Simulation summary

PBEsol+DMFT gives ZrRuCo4 [F-43m] (-2% biaxial strain in the (001) plane) a largest lasting magnetic moment of any d shell in the paramagnetic regime of 0.524 μ_B, a maximum instantaneous local moment of a d shell of 1.555 μ_B and a m*/m_band of 1.718.